Computed values

When a 6-atom W cluster on bare α-MoO3(010) (unreacted with the surface) is calculated with r2SCAN+rVV10 (remark: this method missed its lab check; may include a change of the surface itself; an atom lies within the surface; rests on an intact structure that is metastable against reacting with the surface; the flat form may be barely stable, or a saddle; the flat form isn't level), the energy of the non-flat (heaped or upright) geometry referenced to the flat-lying geometry is -1.65 eV.

We ran r2SCAN+rVV10 on a 4-atom Mg cluster on α-cristobalite SiO2(101) with 4.9 single silanols per nm² (unreacted with the surface) (remark: this method missed its lab check; may include a change of the surface itself) and found that its energy of the non-flat (heaped or upright) geometry referenced to the flat-lying geometry is -0.75 eV.

When a 5-atom Pt nanocluster on β-Si3N4(10-10) whose surface holds 4.5 NH2 and 4.5 NH per nm² (unreacted with the surface) is calculated with rev-vdW-DF2 (remark: the same calculation in r2SCAN+rVV10 missed its lab check; may include a change of the surface itself; an atom lies within the surface; a lower flat form between the capping groups may have been missed; the flat form isn't level), the energy of the non-flat (heaped or upright) geometry referenced to the flat-lying geometry is 0.08 eV.

When a 5-atom Sn cluster on bare TiC(100) (unreacted with the surface) is calculated with DFT-PBEsol (remark: the same calculation in r2SCAN+rVV10 missed its lab check; a larger cell may hold a lower, longer shape), the energy of the non-flat (heaped or upright) geometry referenced to the flat-lying geometry is 1.19 eV.

When a cluster of 6 Zn atoms on Si(111) with each top Si atom bonded to one CH3 (unreacted with the surface) is calculated with r2SCAN+rVV10 (remark: this method missed its lab check; may include a change of the surface itself; a larger cell may hold a lower, longer shape), the energy of the non-flat (heaped or upright) geometry referenced to the flat-lying geometry is -0.18 eV.

We ran rev-vdW-DF2 on a 2-atom Al cluster on monolayer 1T-SnS2 (unreacted with the surface) (remark: the same calculation in r2SCAN+rVV10 missed its lab check; rests on an intact structure that is metastable against reacting with the surface) and found that its energy of the non-flat (heaped or upright) geometry referenced to the flat-lying geometry is 0.71 eV.

When a 4-atom Ni cluster on hydroxylated monoclinic HfO2(-111), with 2.3 terminal OH and 2.3 bridging OH per nm² (unreacted with the surface) is calculated with rev-vdW-DF2 (remark: the same calculation in r2SCAN+rVV10 missed its lab check), the energy of the non-flat (heaped or upright) geometry referenced to the flat-lying geometry is -0.71 eV.

We ran r2SCAN+rVV10 on a 5-atom Sn cluster on 4H-SiC(0001), with one H on each top Si atom (unreacted with the surface) (remark: this method missed its lab check; the flat form may be barely stable, or a saddle) and found that its energy of the non-flat (heaped or upright) geometry referenced to the flat-lying geometry is -0.91 eV.

We ran r2SCAN+rVV10 on a supported Ag_4 cluster on Mo(110) with a half-monolayer (2×1) adlayer of O in 3-fold hollows (unreacted with the surface) (remark: this method missed its lab check; a larger cell may hold a lower, longer shape) and found that its energy of the non-flat (heaped or upright) geometry referenced to the flat-lying geometry is 0.09 eV.